CrCuBaAs₂ (I4̄m2, No. 119) by DFT (PBEsol) => D(E) averaged from about 0.2 eV below to about 0.2 eV above EF 0.482 states/eV per atom, spin polarization near the Fermi level 85.98 %, Voigt–Reuss–Hill shear modulus 31.32 GPa, Hill-averaged Young's modulus 80.56 GPa, C11 114.5 GPa, C12 27.62 GPa